Simulation summary

Within r2SCAN+rVV10, PaCs3Te8 (space group I-42m) is found to have a ⟨q_Bader⟩(Cs) of 0.79 e, a ⟨q_Bader⟩(Pa) of 1.85 e and a ⟨q_Bader⟩(Te) of -0.53 e.
CuPd4Sr2Si3 (space group P-4m2) was studied in r2SCAN, where its ⟨q_Bader⟩(Sr) equals 1.40 e, its ⟨q_Bader⟩(Pd) equals -0.86 e, its ⟨q_Bader⟩(Cu) equals 0.02 e and its ⟨q_Bader⟩(Si) equals 0.21 e.
BiZr2S (space group R3m) was studied in r2SCAN, where its ⟨q_Bader⟩(Zr) equals 1.47 e, its ⟨q_Bader⟩(Bi) equals -1.13 e and its ⟨q_Bader⟩(S) equals -1.81 e.
Within r2SCAN, Zr5Hf2Sc2 (space group C2/m) is found to have a ⟨q_Bader⟩(Sc) of 1.11 e, a ⟨q_Bader⟩(Hf) of -0.32 e and a ⟨q_Bader⟩(Zr) of -0.32 e.
Within r2SCAN, Zn2Pd4Sr3 (space group C2/m) is found to have a ⟨q_Bader⟩(Sr) of 1.33 e, a ⟨q_Bader⟩(Pd) of -0.98 e and a ⟨q_Bader⟩(Zn) of -0.03 e.
C8H10Cd2N4O10S (space group P-1) was studied in r2SCAN+rVV10, where its ⟨q_Bader⟩(Cd) equals 1.42 e, its ⟨q_Bader⟩(C) equals 0.93 e, its ⟨q_Bader⟩(O) equals -1.32 e, its ⟨q_Bader⟩(N) equals -1.33 e, its ⟨q_Bader⟩(H) equals 0.42 e and its ⟨q_Bader⟩(S) equals 4.08 e.
Within r2SCAN, ScLi5Cl8 (space group Cmmm) is found to have a ⟨q_Bader⟩(Li) of 0.92 e, a ⟨q_Bader⟩(Sc) of 2.02 e and a ⟨q_Bader⟩(Cl) of -0.82 e.
PdLaCa2 (space group Cmcm) was studied in r2SCAN, where its ⟨q_Bader⟩(Ca) equals 1.15 e, its ⟨q_Bader⟩(La) equals 0.12 e and its ⟨q_Bader⟩(Pd) equals -2.35 e.
Within r2SCAN+rVV10, PaAgFrSe3 (space group Cmcm) is found to have a ⟨q_Bader⟩(Fr) of 0.81 e, a ⟨q_Bader⟩(Ag) of 0.17 e, a ⟨q_Bader⟩(Pa) of 2.09 e and a ⟨q_Bader⟩(Se) of -1.02 e.
Within r2SCAN, La2SiO5 (space group C2/c) is found to have a ⟨q_Bader⟩(La) of 2.20 e, a ⟨q_Bader⟩(Si) of 3.30 e and a ⟨q_Bader⟩(O) of -1.54 e.
NaSrCrO4 (space group P21/m) was studied in r2SCAN+U, where its ⟨q_Bader⟩(Na) equals 0.89 e, its ⟨q_Bader⟩(Sr) equals 1.65 e, its ⟨q_Bader⟩(Cr) equals 2.05 e and its ⟨q_Bader⟩(O) equals -1.15 e.
Within r2SCAN, YSeF (space group P21/m) is found to have a ⟨q_Bader⟩(Y) of 2.16 e, a ⟨q_Bader⟩(Se) of -1.33 e and a ⟨q_Bader⟩(F) of -0.83 e.
Within r2SCAN, Ni3Fe (space group Imm2) is found to have a ⟨q_Bader⟩(Fe) of 0.40 e and a ⟨q_Bader⟩(Ni) of -0.13 e.
Within r2SCAN, ZnAg2Cs3F9 (space group P4/mmm) is found to have a ⟨q_Bader⟩(Cs) of 0.92 e, a ⟨q_Bader⟩(Ag) of 1.21 e, a ⟨q_Bader⟩(Zn) of 1.51 e and a ⟨q_Bader⟩(F) of -0.74 e.
Within r2SCAN+rVV10, ZrGa2F6 (space group C2/m) is found to have a ⟨q_Bader⟩(Ga) of 0.87 e, a ⟨q_Bader⟩(Zr) of 2.89 e and a ⟨q_Bader⟩(F) of -0.77 e.
SrTlTeBr (space group R3m) was studied in r2SCAN+rVV10, where its ⟨q_Bader⟩(Tl) equals 0.48 e, its ⟨q_Bader⟩(Sr) equals 1.52 e, its ⟨q_Bader⟩(Te) equals -1.17 e and its ⟨q_Bader⟩(Br) equals -0.82 e.